Simulation summary

Task: estimate the HISS result for a silicon dangling bond back-bonded to three oxygen atoms near the interface of SiO2 with Si0.75Ge0.25(001) coherently strained to Si (3.6 Å into the amorphous SiO2 from interface 2, total charge 0, reaction: Si• + H2S → Si-SH + H) (remark: one path at one site in one model; not checked against measurements).
Answer: energy barrier from the initial state to the transition state 0.21 eV, reverse energy barrier 0.20 eV and ΔE = E_final − E_initial 0.01 eV

Task: estimate the LC-ωPBE result for a Si3≡Si• dangling bond near the SiO2/Si(001) interface, model 3 (0.8 Å into the Si from interface 2, total charge 0, reaction: Si• + H2O → Si-OH + H) (remark: one path at one site in one model; the bonds that change differ from those named; the released atom ends up bonded, not free; the reactants have a lower arrangement; not checked against measurements).
Answer: energy barrier from the initial state to the transition state 0.90 eV